Computed values

With DFT (r2SCAN), we obtain for PaRh3H (Pm-3m) an electrons per atom (filled shells, H 1s) of 1.0 and a band centre from the Fermi level (filled shells, H 1s) of -7.88 eV.
With r2SCAN+rVV10, we obtain for Tl2CeSe3 (#12) an electrons per atom (filled shells, Se 4p) of 4.4 and a band centre from the valence band top (filled shells, Se 4p) of -1.96 eV.
With DFT (r2SCAN), we obtain for HfVCo (#74) an electrons per atom (filled shells, Hf 5d) of 3.2, a band centre from the Fermi level (filled shells, Hf 5d) of -2.18 eV, an electrons per atom (filled shells, V 3d) of 4.0, a band centre from the Fermi level (filled shells, V 3d) of -1.78 eV, an electrons per atom (filled shells, Co 3d) of 7.8 and a band centre from the Fermi level (filled shells, Co 3d) of -2.13 eV.
With DFT (r2SCAN), we obtain for Ba2Ni2Au (#71) an electrons per atom (filled shells, Ba 5p) of 6.0, a band centre from the Fermi level (filled shells, Ba 5p) of -13.94 eV, an electrons per atom (filled shells, Ni 3d) of 9.1, a band centre from the Fermi level (filled shells, Ni 3d) of -1.23 eV, an electrons per atom (filled shells, Au 5d) of 9.7 and a band centre from the Fermi level (filled shells, Au 5d) of -4.83 eV.
With r2SCAN+rVV10, we obtain for Au2SCl2 (#2) an electrons per atom (filled shells, Au 5d) of 9.4, a band centre from the valence band top (filled shells, Au 5d) of -4.06 eV, an electrons per atom (filled shells, S 3p) of 4.4, a band centre from the valence band top (filled shells, S 3p) of -4.67 eV, an electrons per atom (filled shells, Cl 3p) of 5.4 and a band centre from the valence band top (filled shells, Cl 3p) of -3.38 eV.
Calculations on Pd2TaIn (#123) with DFT (r2SCAN) yield an electrons per atom (filled shells, Pd 4d) of 9.2, a band centre from the Fermi level (filled shells, Pd 4d) of -3.76 eV, an electrons per atom (filled shells, Ta 5d) of 3.9, a band centre from the Fermi level (filled shells, Ta 5d) of -2.45 eV, an electrons per atom (filled shells, In 5s) of 1.0 and a band centre from the Fermi level (filled shells, In 5s) of -6.69 eV.
Calculations on CaNiAs2O7 (#14) with r2SCAN+U yield an electrons per atom (filled shells, O 2p) of 5.1 and a band centre from the valence band top (filled shells, O 2p) of -2.63 eV.
Calculations on ThVN3 (P1) with DFT (r2SCAN) yield an electrons per atom (filled shells, N 2p) of 3.9 and a band centre from the valence band top (filled shells, N 2p) of -2.67 eV.
With DFT (r2SCAN), we obtain for Hf4NbSn3 (#140) an electrons per atom (filled shells, Hf 5d) of 3.1, a band centre from the Fermi level (filled shells, Hf 5d) of -1.86 eV, an electrons per atom (filled shells, Nb 4d) of 4.3, a band centre from the Fermi level (filled shells, Nb 4d) of -1.79 eV, an electrons per atom (filled shells, Sn 5s) of 1.2 and a band centre from the Fermi level (filled shells, Sn 5s) of -8.23 eV.
Calculations on Na3LiZnTeO6 (#5) with DFT (r2SCAN) yield an electrons per atom (filled shells, O 2p) of 5.2 and a band centre from the valence band top (filled shells, O 2p) of -2.14 eV.
Calculations on Rb2Mn(SO4)F3 (#14) with r2SCAN+U yield an electrons per atom (filled shells, O 2p) of 4.9, a band centre from the valence band top (filled shells, O 2p) of -3.27 eV, an electrons per atom (filled shells, F 2p) of 5.7 and a band centre from the valence band top (filled shells, F 2p) of -3.72 eV.
Calculations on YMgCu (Pnma) with DFT (r2SCAN) yield an electrons per atom (filled shells, Y 4d) of 2.6, a band centre from the Fermi level (filled shells, Y 4d) of -1.64 eV, an electrons per atom (filled shells, Cu 3d) of 9.7 and a band centre from the Fermi level (filled shells, Cu 3d) of -3.06 eV.
With r2SCAN+rVV10, we obtain for SrGeSe2 (Pmn21) an electrons per atom (filled shells, Ge 4s) of 1.9, a band centre from the valence band top (filled shells, Ge 4s) of -6.60 eV, an electrons per atom (filled shells, Ge 4p) of 1.9, an electrons per atom (filled shells, Se 4p) of 4.9 and a band centre from the valence band top (filled shells, Se 4p) of -2.00 eV.
Calculations on V5GaSi2 (#140) with DFT (r2SCAN) yield an electrons per atom (filled shells, Si 3p) of 3.0 and a band centre from the Fermi level (filled shells, Si 3p) of -4.02 eV.
Calculations on Tl2BiScS4 (#10) with r2SCAN+rVV10 yield an electrons per atom (filled shells, Sc 3d) of 1.6, an electrons per atom (filled shells, S 3p) of 4.7 and a band centre from the valence band top (filled shells, S 3p) of -2.71 eV.
Calculations on Gd4Mo4O11 (#55) with r2SCAN+U yield an electrons per atom (filled shells, O 2p) of 4.9 and a band centre from the valence band top (filled shells, O 2p) of -3.64 eV.